compound; space group; case; theory; nearest-neighbor B-Zn distance (charge state -1) [Å]; Δr(B) from the lattice site, q = -1 [Å]; nearest-neighbor B-Zn distance (charge state -2) [Å]; Δr(B) from the lattice site, q = -2 [Å]
Zn7MgSe8; F-43m, No. 216; boron-for-selenium substitution (B_Se), ordered alloy, 16e site, CN = 4 (Zn), mean bond 2.47 Å; HSE; 2.05; 0.12; 2.04; 0.03